compound & case & functional & remark & C_Q (e²qQ/h) of ¹¹⁵In [MHz] & electric field gradient asymmetry parameter \\
\hline
a-InGaZnO$_4$ cooled at a rate of 3 × 10¹² K/s & In atom (bonded to 6 O at 2.04 to 2.43 Å), pristine structure from quench run 5 & r2SCAN meta-GGA & such values missed their lab check, which had only other elements; a learned potential made the glass & -288 & 0.34 \\